DFT results

crystal & symmetry & method & net magnetic moment μ [μ_B/atom] \\
\hline
PtICl & No. 2 & r2SCAN+rVV10 & 0.0 \\